Computed values

crystal; space group; case; functional; remark; result
Cd2P6O17; P2_1/c, monoclinic; F at the O position (FO), 4e position (0.27, 0.01, 0.34), grown under conditions most conducive to this defect; r2SCAN with HSE06 band edges; By its imaginary polar vibration the perfect crystal would distort at 0 K, and these numbers are for the undistorted form; "defect formation energy at the valence band maximum (q = +1) -2.46 eV; defect formation energy at the valence band maximum (q = -1) 5.89 eV"
Mg2CdZnS4; I-42m; Zn on Mg's site, in the growth that favours it most; r2SCAN with HSE06 band edges; -; "defect formation energy at the valence band maximum (q = +2) 0.02 eV; defect formation energy at the valence band maximum (q = 0) 0.02 eV"
Sr2MgBiSb; Cmc2_1, orthorhombic; Sr-on-Mg antisite (SrMg), under the most favorable growth conditions for the defect; r2SCAN+rVV10 with HSE06 band edges; -; defect formation energy at the valence band maximum (q = 0) 0.83 eV
Pb2SmAl3O8; Pn-3m; Zr on Sm's site, in the growth that favours it most; r2SCAN with HSE06 band edges; "further charges may be stable; The perfect crystal gains by a distortion that a defect or a carrier set off in another calculation, so it is probably unstable at 0 K, and these numbers are for the undistorted form"; "defect formation energy at the valence band maximum (q = +1) -1.94 eV; defect formation energy at the valence band maximum (q = 0) 1.52 eV; defect formation energy at the valence band maximum (q = -1) 5.80 eV"